Calculated properties

crystal; space group; system; method; remark; result; experiment
Na₂SnH₅F; I4mm; -; r2SCAN meta-GGA; -; "mass per unit volume 2.795 g/cm3; mean nearest-neighbour distance 2.024 angstrom; a 5.022 angstrom; unit-cell edge length c 8.893 angstrom; average distance from the Na site to its 12 nearest neighbors 2.754 angstrom"; -
MnSe; P-3m1; -1% biaxial strain in the (0001) plane; r2SCAN+rVV10; -; "E_onset (α = 10 μm⁻¹) 2.469 eV; reflectance R at λ = 589 nm 26.23 %; index of refraction at 589 nm 3.088; extinction coefficient at 589 nm 0.178; index of refraction at 193 nm 2.395; extinction coefficient at 193 nm 1.537"; unstrained MnSe (Fm-3m): refractive index = 2.83 (extrapolated to infinite wavelength)
AgZn₂ScSe₄; Pm; -; PET-OMat-S (machine-learned potential); -; E_form -0.81 eV/atom; -
Ti₆Y₂N; P3̄m1; -; r2SCAN+SOC; -; cell volume per atom 18.9 Å³/atom; -
Nb3Ru6Ti2Al; Immm; -; TM; doubtful: the average over energy may be far from the value at the Fermi level itself, and can even change the other way; average DOS within approximately ±0.4 eV of the Fermi level 0.813 states/eV per atom; -
Fe₃CoPt₂; C2/m; -; AM05+SOC; -; net magnetization 1.71 μB/atom; -
Ru₆Co₆CuNi₃; Fmm2; -; DFT (PBEsol); -; E_form 0.15 eV/atom; -
CuBSeS; P4̄; -; r2SCAN meta-GGA; -; me* 0.48 m₀; -
TaW₂SiMo₂; I4/mmm; -; DFT (PBEsol); -; cell volume per atom 15.3 Å³/atom; -
BaNiGe3; I4mm; -; DFT (PBEsol); -; cell volume per atom 19.6 Å³/atom; -
zirconium(IV) molybdate; C2/m; -; r2SCAN+D3(BJ); -; calculated electronic band gap 3.32 eV; -
Cr₂GeN; P6₃/mmc; -; v2-sregTM; -; net magnetization 1.07 μB/atom; -